First-principles data

Task: estimate the PBEsol result for the (10-12) surface plane of TiVGa (P6_3/mmc).
Answer: γ_surf 2.27 J/m^2